First-principles data

1. wurtzite AlN (10-10) surface, 8.1 Å slab: PBEsol (remark: doubtful: it includes the strain energy of another functional's geometry) surface energy γ 2.28 J m-2
2. GeSi₃ (space group P2/m): PBEsol calculated max. energy gap near E_F 0.365 eV, calculated HOMO-LUMO energy gap ΔE_HL 0.365 eV